DFT results

Crystal & System & Theory & Remark & Result \\
\hline
gas-phase reaction P(OtBu)3 + NH3 → P(NH2)(OtBu)2 + tBuOH & - & r²SCAN-D4//PBE0-D3(BJ) & not checked against measurements; the barrier from the reactants' complex may be much higher & activation enthalpy at 298 K (one step, from separated reactants) 140.9 kJ/mol \\
HfO2 (monoclinic, (010) orientation) between TiN(001) electrode layers & O atom (bonded to 1 Hf at 1.94 Å, 1 Ti at 2.00 Å and 1 Y at 2.10 Å; bonded to the added Y; 1.9 Å into the monoclinic HfO2(010) from the electrode's outer plane) at Y on Hf's site (2.8 Å into the monoclinic HfO2(010) from the electrode's outer plane) in a stack & PBEsol ΔSCF on r²SCAN geometries & atoms' shifts narrowly missed their lab check; one small model of the interface; the stack has a lower, rebuilt form; the oxide's binding energies are probably too high & core-level O 1s binding energy (from the Fermi level, calibrated to one measured line) 530.49 eV \\